Within r²SCAN, an O atom (bonded to 2 In and 1 Ga; to 3 In and 1 Ga without the defect; 1.84 Å from the defect) at interstitial H (charge -1; as a hydroxyl; nearest metals In at 2.5 Å, Zn at 2.6 Å, In at 2.6 Å, Ga at 2.8 Å and Zn at 2.8 Å) in amorphous InGaZnO<sub>4</sub> cooled from the melt at 3 K/ps (remark: not checked against measurements; a learned potential made the glass; it may ionize in a larger cell; metals trap two of the electrons, and in HSE06 such forms are almost never as stable as charge +1; without the cell's charged background, about 0.2 eV higher per unit of positive charge; with the core hole its sign may differ) is found to have an O 1s binding energy shift in the initial-state approximation, relative to the O mean in the pristine film of -0.11 eV and a change in the atom's initial-state O 1s binding energy on introducing the defect of -0.32 eV.
An O atom (bonded to 3 In and 1 Zn; 3.68 Å from the defect) at an O vacancy holding two H (charge +2; as one H on metal and a hydroxyl; the missing O was bonded to 3 In and 1 Ga; nearest metals Ga at 1.8 Å, In at 2.3 Å, In at 2.3 Å, In at 2.3 Å and In at 3.5 Å) in amorphous In-Ga-Zn oxide (In:Ga:Zn = 5:1:3) was studied in r²SCAN (remark: not checked against measurements; a learned potential made the glass; without the cell's charged background, about 0.2 eV higher per unit of positive charge; with the core hole its sign may differ), where its O 1s binding energy shift in the initial-state approximation, relative to the O mean in the pristine film equals 0.30 eV and its change in the atom's initial-state O 1s binding energy on introducing the defect equals 0.39 eV.
Within r²SCAN, an O atom (bonded to 1 In, 1 Ga and 1 Zn; 2.06 Å from the defect) at interstitial H (charge +1; as a hydroxyl; nearest metals Zn at 2.3 Å, Zn at 2.4 Å, Zn at 2.4 Å, In at 2.5 Å and Ga at 3.0 Å) in amorphous In-Ga-Zn oxide (In:Ga:Zn = 4:2:3) (remark: not checked against measurements; a learned potential made the glass; without the cell's charged background, about 0.2 eV higher per unit of positive charge; with the core hole its sign may differ) is found to have an O 1s binding energy shift in the initial-state approximation, relative to the O mean in the pristine film of 0.26 eV and a change in the atom's initial-state O 1s binding energy on introducing the defect of 0.15 eV.
An O atom (bonded to 2 In and 2 Zn; 4.00 Å from the defect) at an O vacancy holding one H (charge +1; as H on metal; the missing O was bonded to 2 Ga and 1 Zn; nearest metals Ga at 1.7 Å, Ga at 1.9 Å, Zn at 2.0 Å, In at 3.2 Å and Zn at 3.4 Å) in amorphous In-Ga-Zn oxide (In:Ga:Zn = 1:1:2) was studied in r²SCAN (remark: not checked against measurements; a learned potential made the glass; without the cell's charged background, about 0.2 eV higher per unit of positive charge; with the core hole its sign may differ), where its O 1s binding energy shift in the initial-state approximation, relative to the O mean in the pristine film equals -0.24 eV and its change in the atom's initial-state O 1s binding energy on introducing the defect equals -0.02 eV.
An O atom (bonded to 2 In and 1 Ga; 3.26 Å from the defect) at an O vacancy holding one H (charge +1; as H on metal; the missing O was bonded to 2 In and 1 Ga; nearest metals Ga at 1.9 Å, In at 2.0 Å, In at 2.1 Å, Ga at 3.4 Å and In at 3.6 Å) in amorphous ternary oxide containing indium and gallium in a mole ratio of 2 to 1 was studied in r²SCAN (remark: not checked against measurements; a learned potential made the glass; without the cell's charged background, about 0.2 eV higher per unit of positive charge; with the core hole its sign may differ), where its O 1s binding energy shift in the initial-state approximation, relative to the O mean in the pristine film equals 0.14 eV and its change in the atom's initial-state O 1s binding energy on introducing the defect equals 0.07 eV.
Within r²SCAN, an O atom (neighbours Ga at 1.83 Å (which has 4 O), Zn at 1.95 Å (4 O), Zn at 1.95 Å (4 O)) in amorphous In-Ga-Zn oxide (In:Ga:Zn = 1:3:2) (defect-free, quenched sample 5) (remark: not checked against measurements; a learned potential made the glass) is found to have an O 1s binding energy shift in the initial-state approximation, relative to the O mean in the pristine film of -0.38 eV.
Within r²SCAN, an O atom (of a hydroxyl; neighbours Zn at 1.96 Å (which has 4 O), Zn at 1.97 Å (4 O); H at 0.967 Å; 0.97 Å from the defect) at interstitial H (charge -1; as a hydroxyl; nearest metals Zn at 2.4 Å, Zn at 2.4 Å, Zn at 2.6 Å, Zn at 2.8 Å and Zn at 2.9 Å) in amorphous ternary oxide containing indium and zinc in a mole ratio of 1 to 5 (remark: not checked against measurements; a learned potential made the glass; it may ionize in a larger cell; metals trap two of the electrons, and in HSE06 such forms are almost never as stable as charge +1; includes a lasting rearrangement of the glass; without the cell's charged background, about 0.2 eV higher per unit of positive charge; with the core hole its sign may differ) is found to have an O 1s binding energy shift in the initial-state approximation, relative to the O mean in the pristine film of 0.57 eV and a change in the atom's initial-state O 1s binding energy on introducing the defect of 0.62 eV.
An O atom (bonded to 4 In; 3.90 Å from the defect) at interstitial H (charge -1; as a hydroxyl; nearest metals In at 2.6 Å, In at 2.7 Å, In at 2.7 Å, Zn at 2.8 Å and Ga at 2.9 Å) in amorphous In-Ga-Zn oxide (In:Ga:Zn = 5:1:6) was studied in r²SCAN (remark: not checked against measurements; a learned potential made the glass; metals trap two of the electrons, and in HSE06 such forms are almost never as stable as charge +1; includes a lasting rearrangement of the glass; without the cell's charged background, about 0.2 eV higher per unit of positive charge; with the core hole its sign may differ), where its O 1s binding energy shift in the initial-state approximation, relative to the O mean in the pristine film equals 0.13 eV and its change in the atom's initial-state O 1s binding energy on introducing the defect equals 0.06 eV.
An O atom (bonded to 3 In and 1 Zn; 2.84 Å from the defect) at an O vacancy (charge +2; the missing O was bonded to 1 In and 2 Zn; nearest metals Zn at 2.2 Å, In at 2.6 Å, Zn at 2.9 Å, Zn at 3.2 Å and In at 3.2 Å) in amorphous In-Ga-Zn oxide (In:Ga:Zn = 3:1:2) was studied in r²SCAN (remark: not checked against measurements; a learned potential made the glass; without the cell's charged background, about 0.2 eV higher per unit of positive charge; with the core hole its sign may differ), where its O 1s binding energy shift in the initial-state approximation, relative to the O mean in the pristine film equals 0.44 eV and its change in the atom's initial-state O 1s binding energy on introducing the defect equals 0.20 eV.
Within r²SCAN, an O atom (bonded to 3 Zn; to 1 In and 3 Zn without the defect; 3.11 Å from the defect) at interstitial H (charge -1; as a hydroxyl; nearest metals Zn at 2.7 Å, In at 2.7 Å, In at 2.8 Å, Zn at 2.8 Å and In at 3.0 Å) in amorphous ternary oxide containing indium and zinc in a mole ratio of 1 to 1 (remark: not checked against measurements; a learned potential made the glass; it may ionize in a larger cell; metals trap two of the electrons, and in HSE06 such forms are almost never as stable as charge +1; includes a lasting rearrangement of the glass; without the cell's charged background, about 0.2 eV higher per unit of positive charge; with the core hole its sign may differ) is found to have an O 1s binding energy shift in the initial-state approximation, relative to the O mean in the pristine film of -0.14 eV and a change in the atom's initial-state O 1s binding energy on introducing the defect of -0.21 eV.
Within r²SCAN, an O atom (bonded to 3 In and 1 Zn; 2.78 Å from the defect) at interstitial H (charge -1; as a hydroxyl; nearest metals Ga at 2.5 Å, Zn at 2.7 Å, In at 2.7 Å, Zn at 3.1 Å and In at 3.2 Å) in amorphous oxide with a metal composition of In:Ga:Zn = 4:1:1 (remark: not checked against measurements; a learned potential made the glass; it may ionize in a larger cell; metals trap two of the electrons, and in HSE06 such forms are almost never as stable as charge +1; without the cell's charged background, about 0.2 eV higher per unit of positive charge; with the core hole its sign may differ) is found to have an O 1s binding energy shift in the initial-state approximation, relative to the O mean in the pristine film of 0.15 eV and a change in the atom's initial-state O 1s binding energy on introducing the defect of 0.16 eV.
An O atom (bonded to 3 In and 1 Ga; to 2 In and 1 Ga without the defect; 3.59 Å from the defect) at interstitial H (charge +1; as a hydroxyl; nearest metals Ga at 2.3 Å, In at 2.6 Å, In at 2.8 Å, In at 3.0 Å and In at 3.0 Å) in amorphous ternary oxide containing indium and gallium in a mole ratio of 3 to 1 was studied in r²SCAN (remark: not checked against measurements; a learned potential made the glass; without the cell's charged background, about 0.2 eV higher per unit of positive charge; with the core hole its sign may differ), where its O 1s binding energy shift in the initial-state approximation, relative to the O mean in the pristine film equals -0.04 eV and its change in the atom's initial-state O 1s binding energy on introducing the defect equals 0.34 eV.
An O atom (bonded to 2 In and 2 Zn; 3.07 Å from the defect) at an O vacancy (charge 0; the missing O was bonded to 2 In and 2 Zn; nearest metals In at 1.7 Å, Zn at 2.2 Å, In at 2.4 Å, Zn at 2.6 Å and Zn at 3.3 Å) in amorphous ternary oxide containing indium and zinc in a mole ratio of 2 to 1 was studied in r²SCAN (remark: not checked against measurements; a learned potential made the glass; with the core hole its sign may differ), where its O 1s binding energy shift in the initial-state approximation, relative to the O mean in the pristine film equals 0.29 eV and its change in the atom's initial-state O 1s binding energy on introducing the defect equals 0.16 eV.
An O atom (bonded to 3 Ga; 3.09 Å from the defect) at an O vacancy holding one H (charge -1; as H on metal; the missing O was bonded to 3 Ga; nearest metals Ga at 1.1 Å, Ga at 1.6 Å, Ga at 2.5 Å, Ga at 3.1 Å and Ga at 3.4 Å) in amorphous Ga<sub>2</sub>O<sub>3</sub> (a-Ga<sub>2</sub>O<sub>3</sub>) was studied in r²SCAN (remark: not checked against measurements; a learned potential made the glass; metals trap two of the electrons, and in HSE06 such forms are almost never as stable as charge +1; without the cell's charged background, about 0.2 eV higher per unit of positive charge; with the core hole its sign may differ), where its O 1s binding energy shift in the initial-state approximation, relative to the O mean in the pristine film equals 0.39 eV and its change in the atom's initial-state O 1s binding energy on introducing the defect equals 0.26 eV.
Within r²SCAN, an O atom (of a hydroxyl; neighbours Ga at 1.89 Å (which has 4 O), In at 2.31 Å (6 O); H at 1.003 Å; 1.0 Å from the defect) at interstitial H (charge -1; as a hydroxyl; nearest metals Ga at 2.3 Å, In at 2.5 Å, Ga at 2.6 Å, In at 2.8 Å and Ga at 2.9 Å) in amorphous oxide with a metal composition of In:Ga:Zn = 1:2:1 (remark: not checked against measurements; a learned potential made the glass; it may ionize in a larger cell; metals trap two of the electrons, and in HSE06 such forms are almost never as stable as charge +1; includes a lasting rearrangement of the glass; without the cell's charged background, about 0.2 eV higher per unit of positive charge; with the core hole its sign may differ) is found to have an O 1s binding energy shift in the initial-state approximation, relative to the O mean in the pristine film of 0.70 eV and a change in the atom's initial-state O 1s binding energy on introducing the defect of 0.31 eV.
An O atom (bonded to 1 In and 3 Zn; 4.00 Å from the defect) at an O vacancy (charge 0; the missing O was bonded to 2 In and 1 Zn; nearest metals Zn at 1.6 Å, In at 1.9 Å, In at 2.3 Å, Zn at 2.7 Å and Zn at 3.1 Å) in amorphous ternary oxide containing indium and zinc in a mole ratio of 1 to 3 was studied in r²SCAN (remark: not checked against measurements; a learned potential made the glass; it may ionize in a larger cell; with the core hole its sign may differ), where its O 1s binding energy shift in the initial-state approximation, relative to the O mean in the pristine film equals -0.01 eV and its change in the atom's initial-state O 1s binding energy on introducing the defect equals -0.03 eV.